Computed values

## LiIrGa2 (Fm-3m), (111) surface
r2SCAN results
adsorption energy of intact H2 (r²SCAN): -0.09 eV

## Mg2RhAgSb2(001) slab (P2_1/m)
r2SCAN results
adsorption energy of intact H2 (r²SCAN): -0.06 eV

## Ru8PdPt(0001) slab (R3m)
r2SCAN results
adsorption energy of intact H2 (r²SCAN): -0.11 eV

## ordered Hg0.2Cd0.8S(11-20) slab (R3m)
r2SCAN results
adsorption energy of intact H2 (r²SCAN): -0.07 eV

## RuAs(011) slab (Pnma)
r2SCAN results
adsorption energy of intact H2 (r²SCAN): -0.41 eV

## YbPtInGa(001) slab (Pnma)
r2SCAN results
adsorption energy of intact H2 (r²SCAN): -0.14 eV

## MgZn2O3(10-10) slab (P6_3mc)
r2SCAN results
adsorption energy of intact H2 (r²SCAN): -0.22 eV

## NbGaGe(010) slab (Cmcm)
r2SCAN results
adsorption energy of intact H2 (r²SCAN): -0.21 eV

## NdBi15SbOSe10(001) slab (Pm)
r2SCAN results
adsorption energy of intact H2 (r²SCAN): -0.12 eV

## YMgNiBi2(01-18) slab (R3m)
r2SCAN results
adsorption energy of intact H2 (r²SCAN): -0.52 eV

## Ca4Tc5O20(010) slab (C2/c)
r2SCAN results
adsorption energy of intact H2 (r²SCAN): -0.10 eV

## Ni2SnSb(101) slab (Pmmn)
r2SCAN results
adsorption energy of intact H2 (r²SCAN): -0.10 eV